We ran r²SCAN on monoclinic LaThB₂N₂ (space group C2/m) and found that its net moment is 0.00 μB/atom. We ran r²SCAN on monoclinic PdPtP₄ (space group P2₁/c) and found that its net moment is 0.00 μB/atom. When hexagonal KPo (space group P6₃/mmc) is calculated with PBE, the net moment is 0.00 μB/atom. When monoclinic AlSiS₃ (space group C2/m) is calculated with r²SCAN+rVV10, the net moment is 0.00 μB/atom.